Simulation summary

| Crystal | Space group | Case | Functional | Remark | Result |
|---|---|---|---|---|---|
| Pd$_{6}$ZnZr | P4/mmm | V$_{\mathrm{Pd}}^{×}$ (site 2 of 2), pure-element reservoirs, 32-atom supercell | optB88-vdW | doubtful: it includes the strain energy of another functional's geometry | energy of formation 1.50 eV |
| Al$_{2}$SeSi | I$\bar{4}$2d | (110) face, 10.1 Å thick | HSE06 | - | theoretical smallest valence-to-conduction band gap at the same k-point 1.183 eV |
| AsIn$_{3}$N$_{2}$ | P3m1 | - | r2SCAN | - | electronic density of states near the Fermi level (within about 0.4 eV) 0.127 states/eV per atom |
| Ge$_{2}$Ir$_{2}$Tb | - | (100) slab, with a thickness of about 8 Å | PBEsol | - | electronic density of states near the Fermi level (within about 0.2 eV) 1.747 states/eV per atom; spin polarisation in the vicinity of the Fermi level -75.11 %; largest on-site spin moment 5.844 μ_B |
| GeTeU | I4/mmm | (100) face, 4.1 Å thick | MACE-MPA-0 (machine-learned potential) | - | surface formation energy 0.76 J/m² |
| AgGaZn$_{2}$ | R3m | - | r2SCAN | - | a-axis length 2.919 Å; c 25.74 Å |
| AsBa$_{2}$BiCd | Cmc2$_{1}$ | Ge$_{\mathrm{As}}$, 1/6 substitution | r2SCAN | - | cell spin magnetic moment 0.921 μ_B; largest on-site spin moment 0.306 μ_B |
| AgScSrTe$_{3}$ | P2$_{1}$/m | - | PBEsol | doubtful: the gap is so narrow that the bands may be inverted | harmonic mean of the directional hole effective masses 0.258 m_0 |
| GeIn$_{4}$S$_{3}$ | I4/mmm | (100) face, 11.2 Å thick | BEEF-vdW | - | work function 4.41 eV |
| Ge$_{4}$La$_{2}$MnZn$_{3}$ | P$\bar{4}$m2 | Mn$_{\mathrm{i}}^{×}$, 30 atoms/cell | HISS | - | electronic density of states near the Fermi level (within about 0.4 eV) 0.221 states/eV per atom; spin polarisation in the vicinity of the Fermi level -36.28 %; cell spin magnetic moment 14.86 μ_B; largest on-site spin moment 4.302 μ_B |
| OPoTh | P4/nmm | two-dimensional crystal, 1 ML | HSE06+D3(BJ) | - | ionisation energy 5.52 eV |
| La2PtCu3 | Fmmm | Au substituting for Pt, 1 in 6 | r2SCAN | - | a-axis length 7.779 Å; lattice parameter b 8.697 Å; c 15.01 Å; average distance from the dopant site to its 3 nearest neighbors 2.599 Å; relative change in volume per atom 0.443 % |